{"formula": "WRh4Pt4", "sg": "I4/mmm", "xc": "r2SCAN", "V/N [A^3/atom]": 14.6}
{"formula": "hexagonal niobium sulfide (NbS₂)", "sg": "P6̄m2, No. 187", "xc": "rVV10", "V/N [A^3/atom]": 19.8}